trisilylamine adsorbed on hydroxylated rutile SnO2(110), with 4.7 terminal OH and 4.7 bridging OH per nm², coverage 0.78 per nm², reacted: split into Si3NH7 (on O) and H2 (unbound), 2 Si-H bonds opened and 1 H-H bond formed; rev-vdW-DF2//r2SCAN+rVV10 (remark: not checked against measurements; electrons probably enter the slab's conduction band, so it's sensitive to the cell and method; depends on the slab's thickness; other products may be lower); reactive adsorption energy from the gas (negative if exothermic) -2.31 eV
PH3 adsorbed on bare β-Si3N4(0001), coverage 0.67 per nm², reacted: split into PH2 (on Si) and H (on N), 1 P-H bond opened; ωB97M-V//r2SCAN+rVV10 (remark: not checked against measurements; the surface is metastable, as it has a lower form; other products may be lower); reactive adsorption energy from the gas (negative if exothermic) -2.12 eV